DFT results

- bare hex-La₂O₃(0001), ordered monolayer of the carboxylic acid C9H18O2 (R-COOH → RCOO* + H*, R = octyl, H* on a surface anion), coverage 3.74 molecules nm⁻², 2 per surface cell: rev-vdW-DF2 (remark: this kind of calculation missed its lab check; includes a rearrangement of the surface) SAM thickness (uncoated surface's top atom to molecules' top atom, H atoms excluded) 8.2 angstrom
- bare rutile GeO2(110), ordered monolayer of the phosphonic acid C6H7O3P (R-PO(OH)2 → RPO3H* + H*, R = phenyl, H* on a surface anion), 3.74 molecules per nm², 2 per cell: rev-vdW-DF2 (remark: this kind of calculation missed its lab check; sensitive to the slab's thickness; a proton has passed between the heads, so the equation gives their average form) SAM thickness (uncoated surface's top atom to molecules' top atom, H atoms excluded) 5.5 angstrom